r²SCAN ΔSCF on r²SCAN+rVV10 geometries run on a-Al2O3 (7.2 F/nm²), Cl atom (bonded to Hf; one of 4 alike) of intact adsorbed HfCl4, coverage 0.90 per nm² (remark: not checked against measurements; one small patch, and a learned potential made the glass; the surface is metastable, as it has a lower form; at best metastable, as a reacted form is lower) finished: core-level Cl 2p3/2 binding-energy shift (relative to Cl bonded to Hf in gaseous HfCl4) = -1.54 eV, initial-state part of the Cl 2p3/2 shift (relative to Cl bonded to Hf in gaseous HfCl4) = -0.65 eV, final-state (screening) part of the Cl 2p3/2 shift (relative to Cl bonded to Hf in gaseous HfCl4) = -0.89 eV
r²SCAN ΔSCF on r²SCAN+rVV10 geometries run on bare CoSi2(111) slab whose topmost trilayer is Si–Co–Si, Cl atom (bonded to In, and to Si of the surface; one of 2 alike) of intact adsorbed InCl3, coverage 0.91 per nm² (remark: not checked against measurements; at best metastable, as a reacted form is lower) finished: core-level Cl 2p3/2 binding-energy shift (relative to Cl bonded to In in gaseous InCl3, after adding the adsorbate-free surface's work function) = -2.03 eV, initial-state part of the Cl 2p3/2 shift (relative to Cl bonded to In in gaseous InCl3, after adding the adsorbate-free surface's work function) = 0.61 eV, final-state (screening) part of the Cl 2p3/2 shift (relative to Cl bonded to In in gaseous InCl3, after adding the adsorbate-free surface's work function) = -2.64 eV
r²SCAN ΔSCF on r²SCAN+rVV10 geometries run on clean (111) surface of iridium, Cl atom (bonded to Si, and to Ir of the surface) of intact adsorbed SiMe3Cl, coverage 0.98 per nm² (remark: not checked against measurements; at best metastable, as a reacted form is lower) finished: core-level Cl 2p3/2 binding-energy shift (relative to Cl bonded to Si in gaseous SiMe3Cl, after adding the adsorbate-free surface's work function) = -0.50 eV, initial-state part of the Cl 2p3/2 shift (relative to Cl bonded to Si in gaseous SiMe3Cl, after adding the adsorbate-free surface's work function) = 2.15 eV, final-state (screening) part of the Cl 2p3/2 shift (relative to Cl bonded to Si in gaseous SiMe3Cl, after adding the adsorbate-free surface's work function) = -2.65 eV
RPBE ΔSCF on r²SCAN+rVV10 geometries run on bare NiSi(010), in the setting Pnma, whose b is the shortest axis, Cl atom (in Cl4Mo; bonded to Mo, and to Si of the surface; one of 2 alike) of reacted MoCl5 (split into Cl4Mo (on Ni and Si) and Cl (on Si)), coverage 0.89 per nm² (remark: not checked against measurements; the thin slab distorts; the surface is metastable, as it has a lower form; other products may be lower) finished: core-level Cl 2p3/2 binding-energy shift (relative to Cl bonded to H in gaseous HCl, after adding the adsorbate-free surface's work function) = -3.86 eV
PBEsol ΔSCF on r²SCAN+rVV10 geometries run on hydroxylated MgO(111), with 13.1 bridging OH per nm², Cl atom (in ClMoO2; bonded to Mo; accepting an H bond from O) of the adsorbed product of the step O-H* + MoO2Cl2 → O-MoO2Cl* + HCl, coverage 1.09 per nm² (remark: not checked against measurements; the product may have lower forms) finished: core-level Cl 2p3/2 binding-energy shift (relative to Cl bonded to Mo in gaseous MoO2Cl2) = -5.11 eV
PBEsol ΔSCF on r²SCAN+rVV10 geometries run on low-cristobalite SiO2 (101) facet terminated by single silanols at 4.9/nm², Cl atom (bonded to Al; accepting an H bond from O) of intact adsorbed AlCl, coverage 0.61 per nm² (remark: not checked against measurements; at best metastable, as a reacted form is lower) finished: core-level Cl 2p3/2 binding-energy shift (relative to Cl bonded to Al in gaseous aluminium monochloride) = -1.32 eV
HSE06 ΔSCF on r²SCAN+rVV10 geometries run on (0001)-oriented β-Si3N4 with surface concentrations of 6.0 × 10¹⁴ NH2/cm² and 6.0 × 10¹⁴ NH/cm², Cl atom (bonded to Zr) of intact adsorbed ZrCl4, coverage 0.67 per nm² (remark: not checked against measurements; less sure, as electrons probably drifted into a level that the hole pulls down) finished: core-level Cl 2p3/2 binding-energy shift (relative to Cl bonded to Zr in gaseous ZrCl4) = -3.09 eV
PBEsol ΔSCF on r²SCAN+rVV10 geometries run on bare, unpassivated (110) RuAl, Cl atom (in CH3AlCl; bonded to Al, and to Ru of the surface) of reacted AlMeCl2 (split into CH3AlCl (on Ru) and Cl (on Al and Ru)), coverage 1.00 per nm² (remark: not checked against measurements; other products may be lower) finished: core-level Cl 2p3/2 binding-energy shift (relative to Cl bonded to Al in gaseous AlMeCl2, after adding the adsorbate-free surface's work function) = -2.37 eV
RPBE ΔSCF on r²SCAN+rVV10 geometries run on Mo(110), with half a layer of O in threefold hollows (2×1), Cl atom (bonded to 3 Mo of the surface; one of 2 alike) of reacted Si2Cl6 (split into Cl4Si2 (on O) and 2 × Cl (on Mo)), coverage 0.89 per nm² (remark: not checked against measurements; other products may be lower) finished: core-level Cl 2p3/2 binding-energy shift (relative to Cl bonded to Si in gaseous Si2Cl6, after adding the adsorbate-free surface's work function) = -2.53 eV
HSE06 ΔSCF on r²SCAN+rVV10 geometries run on OH-terminated amorphous InGaZnO4 (6.9 OH nm⁻²), Cl atom (bonded to B; accepting 2 H bonds from O) of intact adsorbed BCl3, coverage 0.86 per nm² (remark: not checked against measurements; one small patch, and a learned potential made the glass; the surface is metastable, as it has a lower form; a bond of the surface opens) finished: core-level Cl 2p3/2 binding-energy shift (relative to Cl bonded to B in gaseous BCl3) = -2.75 eV
PBEsol ΔSCF on r²SCAN+rVV10 geometries run on Si(100)-(2×1), with one H on each dimer atom, Cl atom (bonded to Nb; Cl-Nb 2.26 Å) of intact adsorbed NbCl5, coverage 0.85 per nm² (remark: not checked against measurements; less sure, as electrons probably drifted into a level that the hole pulls down) finished: core-level Cl 2p3/2 binding-energy shift (relative to Cl bonded to Nb in gaseous NbCl5, 2.27 Å from its heavy neighbour) = -1.78 eV
PBEsol ΔSCF on r²SCAN+rVV10 geometries run on clean (0001) surface of ruthenium, Cl atom (in BCl2; bonded to B, and to Ru of the surface; one of 2 alike) of the adsorbed product of the step BCl3 → BCl2* + Cl*, coverage 0.99 per nm² (remark: not checked against measurements; the product may have lower forms) finished: core-level Cl 2p3/2 binding-energy shift (relative to Cl bonded to B in gaseous BCl3, after adding the adsorbate-free surface's work function) = -2.54 eV
PBEsol ΔSCF on r²SCAN+rVV10 geometries run on monoclinic ZrO2(-111) hydroxylated to 4.5 bridged OH groups/nm², Cl atom (in Cl3Si; bonded to Si, and to Zr of the surface; one of 2 alike) of the adsorbed product of the step O-H* + SiCl4 → O-SiCl3* + HCl, coverage 0.75 per nm² (remark: not checked against measurements; the product may have lower forms) finished: core-level Cl 2p3/2 binding-energy shift (relative to Cl bonded to Si in gaseous SiCl4) = -1.70 eV
r²SCAN ΔSCF on r²SCAN+rVV10 geometries run on hydroxylated (-111) surface of monoclinic HfO2 with 2.3 terminal and 2.3 bridging OH groups per nm², Cl atom (bonded to Ti, and to Hf of the surface; one of 2 alike) of intact adsorbed TiCl4, coverage 0.76 per nm² (remark: not checked against measurements; a bond of the surface opens) finished: core-level Cl 2p3/2 binding-energy shift (relative to Cl bonded to Ti in gaseous TiCl4) = -2.15 eV, initial-state part of the Cl 2p3/2 shift (relative to Cl bonded to Ti in gaseous TiCl4) = -1.02 eV, final-state (screening) part of the Cl 2p3/2 shift (relative to Cl bonded to Ti in gaseous TiCl4) = -1.13 eV
PBEsol ΔSCF on r²SCAN+rVV10 geometries run on Ge(100)-(2×1) with every dimer capped by one OH and one H, the OH groups aligned on one side of the row, Cl atom (in Cl3Hf; bonded to Hf; one of 3 alike) of the adsorbed product of the step O-H* + HfCl4 → O-HfCl3* + HCl, coverage 0.78 per nm² (remark: not checked against measurements; the product may have lower forms) finished: core-level Cl 2p3/2 binding-energy shift (relative to Cl bonded to Hf in gaseous HfCl4) = -3.20 eV
HSE06 ΔSCF on r²SCAN+rVV10 geometries run on hydroxylated wurtzite ZnO(0001) (5.6 bridging OH/nm²), Cl atom (bonded to Zn of the surface) of reacted AlMe2Cl (split into C2H6Al (on O) and Cl (on Zn)), coverage 0.92 per nm² (remark: not checked against measurements; the slab has an unscreened polarization field; other products may be lower) finished: core-level Cl 2p3/2 binding-energy shift (relative to Cl bonded to Al in gaseous AlMe2Cl) = -3.84 eV
r²SCAN ΔSCF on r²SCAN+rVV10 geometries run on bare, unpassivated (110) NiAl, Cl atom (in Cl4W; bonded to W, and to Al of the surface; one of 4 alike) of reacted WCl6 (split into Cl4W (on Al and Ni) and 2 × Cl (on Al and Ni)), coverage 1.08 per nm² (remark: not checked against measurements; other products may be lower) finished: core-level Cl 2p3/2 binding-energy shift (relative to Cl bonded to W in gaseous WCl6, after adding the adsorbate-free surface's work function) = -2.07 eV, initial-state part of the Cl 2p3/2 shift (relative to Cl bonded to W in gaseous WCl6, after adding the adsorbate-free surface's work function) = 0.02 eV, final-state (screening) part of the Cl 2p3/2 shift (relative to Cl bonded to W in gaseous WCl6, after adding the adsorbate-free surface's work function) = -2.09 eV
PBEsol ΔSCF on r²SCAN+rVV10 geometries run on TiN(111) with NH adsorbed at 100% of the lattice positions that the next N atoms would occupy, Cl atom (in ClMoO2; bonded to Mo; accepting 2 H bonds from N) of the adsorbed product of the step N-H* + MoO2Cl2 → N-MoO2Cl* + HCl, coverage 1.08 per nm² (remark: not checked against measurements; an idealized termination; the product may have lower forms) finished: core-level Cl 2p3/2 binding-energy shift (relative to Cl bonded to Mo in gaseous MoO2Cl2, after adding the adsorbate-free surface's work function) = -4.48 eV